Calculated properties

compound  method  remark  log10 of the forward rate coefficient in s⁻¹ at 200 °C  log10 of the forward rate coefficient in s⁻¹ at 300 °C  log10 of the forward rate coefficient in s⁻¹ at 400 °C  log10(k_rev/s⁻¹) at 300 °C, per site at unit coverages
dissociation of adsorbed SiHBr2 into SiBr2* and H* on Si-terminated C54 TiSi2(111)  harmonic transition-state theory on r2SCAN+rVV10//rev-vdW-DF2  the same calculation in rev-vdW-DF2 missed its lab check on barriers  10.4  10.8  11.1  9.5
CHC* → C2* + H* on Co/Si-terminated CoSi2(110)  harmonic transition-state theory on r2SCAN+rVV10//rev-vdW-DF2  the same calculation in rev-vdW-DF2 missed its lab check on barriers  -0.4  2.0  3.7  4.0